{"compound": "SrAuZnSi2", "space_group": "I-4m2", "system": "(100) surface, 8.5 Å film", "method": "N12", "work function [eV]": 3.32}
{"compound": "Cs2Tl3Cl5", "space_group": "C2/m", "system": "(010) surface, 4.6 Å film", "method": "HSE06", "ionization potential [eV]": 5.81}
{"compound": "tetragonal InAu3Sb2", "space_group": "I4/mmm", "system": "(100) surface, 4.0 Å film", "method": "BEEF-vdW", "remark": "doubtful", "work function [eV]": 4.89}
{"compound": "hexagonal InCuCa", "space_group": "P-62m", "method": "PET-OMat-S (machine-learned potential)", "volume [Å³/atom]": 22.5}
{"compound": "trigonal Zr2HfS6", "space_group": "P-31m", "method": "PET-MAD-S 1.6+D3(BJ) (machine-learned potential)", "volume [Å³/atom]": 22.6}
{"compound": "TiMo2Al2", "system": "(100) film, about 10 Å thick (on the ordered crystal's own axes), with Pt for the outermost Al", "method": "PBEsol", "mean distance to the nearest neighbour [Å]": 2.543, "height between the outermost atoms [Å]": 8.591, "distance from a replaced site to the nearest atom of the rest of the film [Å]": 2.564}
{"compound": "cubic AgS2", "space_group": "Pa-3", "system": "(001) surface, 15.3 Å film", "method": "PBEsol", "density of states within about 0.2 eV of the Fermi level [states/eV per atom]": 0.469}
{"compound": "monoclinic VCa5O6", "space_group": "C2/m", "system": "point defect N_O (site 1 of 2), 1 in 24", "method": "PBEsol", "remark": "not the ground state", "substitution energy [eV]": 3.36}
{"compound": "Rb3LaCl6", "space_group": "R-3", "system": "Hf substituting for La, 1 in 4", "method": "HSE06", "calculated widest gap near the Fermi level [eV]": 4.728, "calculated gap between filled and empty levels [eV]": 1.675, "net spin moment of the cell [μB]": 1, "largest spin moment on one atom [μB]": 0.573}
{"compound": "monoclinic ordered W0.25Mo0.75S0.5Te1.5", "space_group": "Cm", "system": "point defect V_S (q = 0) (next to 3 Mo), 24-atom cell, from the pure elements", "method": "rVV10", "formation energy [eV]": 3.47}
{"compound": "rhombohedral SnPd2Ti2", "space_group": "R-3m", "system": "(0001) surface, 4.7 Å film", "method": "r2SCAN+SOC", "calculated band gap [eV]": 0.00}
{"compound": "hexagonal ZnNi6Mn", "space_group": "P-6m2", "system": "point defect H_i (q = 0), 24-atom cell, from the pure elements", "method": "r2SCAN", "formation energy [eV]": -0.03}